## SrF2(111), reaction Sr* + 2 F* + 2 Hdmae(g) → Sr vacancy + Sr(dmae)2(g) + 2 HF(g) (dmae = 2-dimethylaminoethoxide) at a top Sr atom (originally bonded to 7 F), 1.29 nm² cell
HSE06-D3(BJ)//r²SCAN+rVV10 results
remark: r2SCAN+rVV10 missed its lab check on which materials etch
overall reaction energy per atom removed: 7.25 eV

## solid ZnF2 (space group P42/mnm), etch reaction ZnF2(s) + 2 THF(g) → ZnF2(THF)2(g)
RPBE//r²SCAN+rVV10 results
remark: only r2SCAN+rVV10 has a lab check's verdict
overall reaction energy per atom removed: 0.61 eV

## solid GaF3 (space group R-3c), etch reaction GaF3(s) + NH3(g) → GaF2(NH2)(g) + HF(g)
r²SCAN+rVV10 results
overall reaction energy per atom removed: 3.19 eV

## CuCl(110) slab, reaction Cu* + Cl* + Hhfac(g) → Cu vacancy + Cu(hfac)(g) + HCl(g) at a top Cu atom (originally bonded to 3 Cl), surface area of 1.60 nm² per cell
ωB97M-V//r²SCAN+rVV10 results
remark: r2SCAN+rVV10 missed its lab check on which materials etch; the whole slab distorted, so it may not be the real surface
overall reaction energy per atom removed: 2.79 eV

## F-covered monoclinic ZrO2(-111), 18.0 F atoms/nm², reaction Zr* + 4 F* + HNMe2(g) → Zr vacancy + ZrF3(NMe2)(g) + HF(g) at a top Zr atom (originally bonded to 6 F; already out on the surface, 6.4 Å from its lattice site), 1.33 nm² cell of a rebuilt version of the surface
RPBE//r²SCAN+rVV10 results
remark: r2SCAN+rVV10 missed its lab check on which materials etch; the surface has many rebuilt forms, and lower ones may exist; the surface is metastable, as it has a lower form
overall reaction energy per atom removed: 2.10 eV

## α-AlF3(01-12) at its sixfold site, reaction Al* + 3 F* + CH3SH(g) → Al vacancy + AlF2(SCH3)(g) + HF(g) at a top Al atom (originally bonded to 6 F), 1.92 nm² cell
ωB97M-V//r²SCAN+rVV10 results
remark: r2SCAN+rVV10 missed its lab check on which materials etch
overall reaction energy per atom removed: 6.25 eV

## SnF4(001) slab, reaction Sn* + 4 F* + 4 Htfac(g) → Sn vacancy + Sn(tfac)4(g) + 4 HF(g) (tfac = trifluoroacetylacetonate) at a top Sn atom (originally bonded to 6 F), surface area of 1.65 nm² per cell
rev-vdW-DF2//r²SCAN+rVV10 results
remark: r2SCAN+rVV10 missed its lab check on which materials etch
overall reaction energy per atom removed: 3.52 eV

## LaCl3(10-10) slab, reaction La* + 3 Cl* + 2 CF3COOH(g) → La vacancy + LaCl(CF3COO)2(g) + 2 HCl(g) at a top La atom (originally bonded to 8 Cl), surface area of 1.96 nm² per cell
ωB97M-V//r²SCAN+rVV10 results
remark: r2SCAN+rVV10 missed its lab check on which materials etch
overall reaction energy per atom removed: 4.94 eV

## HfOF2 (amorphous), reaction Hf* + 4 F* + 2 Sn(acac)2(g) → Hf vacancy + HfF2(acac)2(g) + 2 SnF(acac)(g) at a top Hf atom (originally bonded to 6 F), surface area of 1.39 nm² per cell
RPBE//r²SCAN+rVV10 results
remark: r2SCAN+rVV10 missed its lab check on which materials etch; one site of one small amorphous model
overall reaction energy per atom removed: -0.19 eV

## fluorinated rutile SnO2(110), with 9.3 F per nm², reaction Sn* + 4 F* + 2 HNMe2(g) → Sn vacancy + SnF2(NMe2)2(g) + 2 HF(g) at a top Sn atom (originally bonded to 5 O and 1 F), 1.29 nm² cell
RPBE//r²SCAN+rVV10 results
remark: r2SCAN+rVV10 missed its lab check on which materials etch; sensitive to the slab's thickness
overall reaction energy per atom removed: 3.69 eV

## HfF4(-111) slab, reaction Hf* + 4 F* + 4 SiCl4(g) → Hf vacancy + HfCl4(g) + 4 SiFCl3(g) at a top Hf atom (originally bonded to 6 F), surface area of 1.78 nm² per cell
ωB97M-V//r²SCAN+rVV10 results
remark: r2SCAN+rVV10 missed its lab check on which materials etch
overall reaction energy per atom removed: 1.62 eV

## LaF3(0001) slab, reaction La* + 3 F* + 3 Hdmae(g) → La vacancy + La(dmae)3(g) + 3 HF(g) (dmae = 2-dimethylaminoethoxide) at a top La atom (originally bonded to 9 F), surface area of 1.33 nm² per cell
ωB97M-V//r²SCAN+rVV10 results
remark: r2SCAN+rVV10 missed its lab check on which materials etch
overall reaction energy per atom removed: 6.98 eV